Computed values

V2MnGa (space group Immm) by r²SCAN -> net magnetic moment μ 0.00 Bohr magnetons per atom
B2 Co1 Mn2 (space group Cmmm) by r²SCAN -> net magnetic moment μ 1.39 Bohr magnetons per atom
Sr2Y2Cu2O7 (space group Ima2) by r2SCAN+U -> net magnetic moment μ 0.00 Bohr magnetons per atom
Ti2CrRh9 (space group P4/mmm) by r²SCAN -> net magnetic moment μ 0.00 Bohr magnetons per atom
Eu1 Mo2 O8 Tl1 (space group P4/nnc) by r²SCAN -> net magnetic moment μ 0.50 Bohr magnetons per atom
Na-ordered P2-NaCo₂O₄ (space group Pmmn) by r2SCAN+U -> net magnetic moment μ 0.00 Bohr magnetons per atom
Ag2Pb2NpO6 (space group C2/m) by r²SCAN -> net magnetic moment μ 0.09 Bohr magnetons per atom
Cu1 F6 Fe1 (space group R-3) by r2SCAN+U -> net magnetic moment μ 0.38 Bohr magnetons per atom